Simulation summary

According to RPBE on r2SCAN+rVV10 geometries, the short-circuited W(110)/Pca2_1-Hf₀.₅Zr₀.₅O₂(001)/W(110) heterostructure (8 cation planes thick, ordered alloy, bcc W strained to fit the film, abrupt single-domain model, polarization counted from cubic fluorite, with V in place of all the outermost cations and 1/2 O added for each outermost cation at its top interface, at the top electrode) (remark: the same calculation in r2SCAN+rVV10 missed its lab check; sensitive to spin; includes any change in the interface's bonding) has a change in the interfacial barrier EC − EF on ferroelectric switching (P away from minus toward the electrode) of -0.46 eV.

At the PBEsol on r2SCAN+rVV10 geometries level, a short-circuited RuAl(110)/Hf₀.₅Zr₀.₅O₂(001)/RuAl(110) capacitor with a ferroelectric Pca2_1 film (8 cation planes thick, ordered alloy, CsCl-type RuAl strained to fit the film, abrupt single-domain model, polarization counted from cubic fluorite, with 1/2 O added and 1/2 H added for each outermost cation at its top interface, at the top electrode) (remark: the same calculation in r2SCAN+rVV10 missed its lab check; includes any change in the interface's bonding) shows a change in the interfacial barrier EC − EF on ferroelectric switching (P away from minus toward the electrode) of -0.25 eV.

At the TASK on r2SCAN+rVV10 geometries level, a shorted metal-ferroelectric-metal structure of Pca2_1 Hf₀.₅Zr₀.₅O₂(001) with Ti-terminated TiN(111) as top and bottom electrodes (8 cation planes thick, ordered alloy, at -1% biaxial strain, rock-salt TiN strained to fit the film, abrupt single-domain model, polarization counted from cubic fluorite) (remark: the same calculation in r2SCAN+rVV10 missed its lab check; includes any change in the interface's bonding) shows a change in the interfacial barrier EC − EF on ferroelectric switching (P away from minus toward the electrode) of 0.02 eV.

At the RPBE on r2SCAN+rVV10 geometries level, a shorted capacitor of wurtzite Al0.67Sc0.33N (0001) between Ti-ended TiN(111) electrodes (8 cation planes thick, ordered alloy with zigzag chains of the rarer cation, rock-salt TiN strained to fit the film, abrupt single-domain model, with Ta in place of the metal of the electrode's first plane at its top interface, at the bottom electrode) (remark: the same calculation in r2SCAN+rVV10 missed its lab check; the electrode is strained by up to 5.6%; an electrode reconstructed; includes any change in the interface's bonding) shows a change in the interfacial barrier EC − EF on ferroelectric switching (P away from minus toward the electrode) of -0.97 eV.

According to LDA on r2SCAN+rVV10 geometries, the short-circuited V(110)/Pca2_1-Hf₀.₅Zr₀.₅O₂(001)/V(110) heterostructure (8 cation planes thick, ordered alloy, bcc V strained to fit the film, abrupt single-domain model, polarization counted from cubic fluorite) (remark: the same calculation in r2SCAN+rVV10 missed its lab check; includes any change in the interface's bonding) has a change in the interfacial barrier EC − EF on ferroelectric switching (P away from minus toward the electrode) of 0.34 eV.

According to TASK on r2SCAN+rVV10 geometries, the short-circuited Mo(110)/Pca2_1-Hf₀.₅Zr₀.₅O₂(001)/Mo(110) heterostructure (10 cation planes thick, ordered alloy, bcc Mo strained to fit the film, abrupt single-domain model, polarization counted from cubic fluorite) (remark: the same calculation in r2SCAN+rVV10 missed its lab check; includes any change in the interface's bonding) has a change in the interfacial barrier EC − EF on ferroelectric switching (P away from minus toward the electrode) of 0.12 eV.

At the PBEsol with a finer k-mesh on r2SCAN+rVV10 geometries level, (0001)-oriented wurtzite Al₀.₈₆B₀.₁₄N between shorted (111)-oriented copper electrodes (8 cation planes thick, ordered alloy with zigzag chains of the rarer cation, fcc Cu strained to fit the film, abrupt single-domain model) (remark: the same calculation in r2SCAN+rVV10 missed its lab check; the electrode is strained by up to 6.1%; includes any change in the interface's bonding) shows a change in the interfacial barrier EC − EF on ferroelectric switching (P away from minus toward the electrode) of 0.56 eV.

According to PBEsol with a finer k-mesh on r2SCAN+rVV10 geometries, the short-circuited Mo(110)/Pca2_1-ZrO₂(001)/Mo(110) heterostructure (8 cation planes thick, bcc Mo strained to fit the film, abrupt single-domain model, polarization counted from cubic fluorite, with 1 O removed for each outermost cation at its top interface, at the bottom electrode) (remark: the same calculation in r2SCAN+rVV10 missed its lab check; includes any change in the interface's bonding) has a change in the interfacial barrier EC − EF on ferroelectric switching (P away from minus toward the electrode) of -0.09 eV.